Simulation summary

compound, space group, case, theory, result
Sn2Mo, P6_222, geometry optimized at the r²SCAN level, DFT (PBEsol), ρλ along the a axis at constant λ 24.7 ×10⁻¹⁶ Ω m²; ρλ along the c axis at constant λ 50.5 ×10⁻¹⁶ Ω m²; ratio λ/⟨σ⟩ of mean free path to direction-averaged conductivity (constant λ) 29.8 ×10⁻¹⁶ Ω m²
Y2Al, Pnma, "r2SCAN structure, axes b < a < c", LAK, "ρλ along the a axis at constant λ 23.2 ×10⁻¹⁶ Ω m²; resistivity–mean free path product for transport along b, constant-λ approximation 32.4 ×10⁻¹⁶ Ω m²; ρλ along the c axis at constant λ 23.3 ×10⁻¹⁶ Ω m²; ratio λ/⟨σ⟩ of mean free path to direction-averaged conductivity (constant λ) 25.6 ×10⁻¹⁶ Ω m²"
MoHfGe, Pnma, "r²SCAN geometry, b < a < c setting", LAK, "ρλ along the a axis at constant λ 23.1 ×10⁻¹⁶ Ω m²; resistivity–mean free path product for transport along b, constant-λ approximation 28.9 ×10⁻¹⁶ Ω m²; ρλ along the c axis at constant λ 22.1 ×10⁻¹⁶ Ω m²; ratio λ/⟨σ⟩ of mean free path to direction-averaged conductivity (constant λ) 24.4 ×10⁻¹⁶ Ω m²"
AlLuSi, Cmcm, "relaxed using the r2SCAN functional, a the shortest axis and b the longest", r2SCAN + SOC, "ρλ along the a axis at constant λ 12.6 ×10⁻¹⁶ Ω m²; resistivity–mean free path product for transport along b, constant-λ approximation 30.4 ×10⁻¹⁶ Ω m²; ρλ along the c axis at constant λ 20.8 ×10⁻¹⁶ Ω m²; ratio λ/⟨σ⟩ of mean free path to direction-averaged conductivity (constant λ) 18.7 ×10⁻¹⁶ Ω m²"